Calculations on the point defect Au_Bi in trirutile-type Bi2MgO6 (substituted fraction x = 1/8) with vdW-DF2 (remark: doubtful: it includes the strain energy of another functional's geometry) yield a substitutional energy of 3.6 eV.

With HSE06+D3(BJ), we obtain for the point defect Sb_Se (site 7 of 8) in HfSe8Sn2Zr (P3m1) (substituted fraction x = 1/32) (remark: doubtful: the run may have ended in a false, metastable or unconverged electronic or spin state) a computed E_LUMO − E_HOMO of 0.000 eV, a net spin magnetic moment per cell of 0.000 μB and a maximum local spin moment of 0.000 μB.

With PET-OMat-S (machine-learned potential), we obtain for Ag5Al4 (I4/mmm) a cell volume per atom of 17 A^3/atom.

Calculations on the (11-20) surface of YTlSeTe (P-6m2) (10.5 Å film) with hybrid DFT (HSE06) yield an electron affinity of 2.6 eV.

With hybrid DFT (HSE06), we obtain for chalcopyrite AlCuS2 a computed largest spacing between adjacent energy levels near the Fermi level of 3.188 eV and a computed E_LUMO − E_HOMO of 3.188 eV. In experiments on AlCuS2 (I-42d), the band gap is 3.5 eV (chalcopyrite, direct).

Calculations on AlGa4La3O14Sn (P3) with DFT (PBEsol) yield a formation enthalpy of -2.6 eV atom⁻¹.

With PET-MAD-S 1.6 (machine-learned potential), we obtain for Ra2Si (Fm-3m) a formation enthalpy of -0.3 eV atom⁻¹.

Calculations on Sb substituting for Sn in ZrSnS2Se2 (Cc) (1 in 4) with MACE-MPA-0 (machine-learned potential) yield a substitutional energy of 0.5 eV.